r2SCAN+rVV10 predicts that the reaction Hf* + 4 F* + CH3OH(g) → Hf vacancy + HfF3(OCH3)(g) + HF(g) at a top Hf atom (originally bonded to 6 F; already out on the surface, 6.3 Å from its lattice site) on fluorinated m-HfO2(-111), F areal density 18.3 × 10¹⁴ cm⁻² (in a rebuilt form of the surface, 1.31 nm² cell) (remark: this method missed its lab check on which materials etch; the surface has many rebuilt forms, and lower ones may exist; the surface is metastable, as it has a lower form) has an overall energy of reaction per atom etched of 2.96 eV.
r2SCAN+rVV10 predicts that the reaction Cu* + Cl* + HI(g) → Cu vacancy + CuI(g) + HCl(g) at a top Cu atom (originally bonded to 3 Cl) on (110)-oriented CuCl surface (1.60 nm² cell) (remark: this method missed its lab check on which materials etch; the whole slab distorted, so it may not be the real surface) has an overall energy of reaction per atom etched of 2.59 eV.
ωB97M-V//r2SCAN+rVV10 predicts that the etch reaction LaCl3(s) + 3 HNMe2(g) → La(NMe2)3(g) + 3 HCl(g) of LaCl3 in its bulk form [P63/m] (remark: only r2SCAN+rVV10 has a lab check's verdict) has an overall energy of reaction per atom etched of 8.30 eV.
RPBE//r2SCAN+rVV10 gives the etch reaction CaF2(s) + H2(g) → CaHF(g) + HF(g) of CaF2 in its bulk form [Fm-3m] (remark: only r2SCAN+rVV10 has a lab check's verdict) an overall energy of reaction per atom etched of 5.35 eV.